crystal	system	functional	remark	result
H on O's site in a stack of monoclinic ZrO2(010) between TiN(001) electrodes with 5.5 more O per nm²	2.0 Å from the outermost atomic plane of the electrode at interface 1, coordinated by 1 Ti and 2 Zr, 9.2×10¹³ cm⁻²	LAK	one site in one model; the defect moves or rebonds away from this site; includes another atom's leaving its site	number of electrons transferred from the defect to the electrode (Bader) 1.54; Bader partial charge of H 0.63 e
F_i in a supercell of amorphous HfO2 between TiN(001) electrode slabs	interface 1, 1.7 Å from the electrode's surface plane, 8.6×10¹³ /cm²	hybrid DFT (HSE06)	one site in one model	number of electrons transferred from the defect to the electrode (Bader) -0.47; Bader partial charge of F -0.80 e